DFT results

PtS2Cl2 (No. 12), atomically thin sheet, 4L; HISS; E_vac − E_VBM 7.84 eV
PtOF2 (No. 29), atomically thin sheet, layer number N = 1; LDA; E_vac − E_VBM 9.20 eV
Mo4Te5Se2S, atomically thin sheet; TASK (remark: doubtful); E_vac − E_VBM 4.89 eV
BiSbS2I2 (Pmn21), sheet, 2 layers; rev-vdW-DF2; E_vac − E_VBM 5.76 eV